Compound; Space group; System; Functional; Total magnetic moment per atom [μB/atom]
CrPt5; Pm, No. 6; under uniaxial strain of +2.4% in the [010] direction; optB86b-vdW; 0.00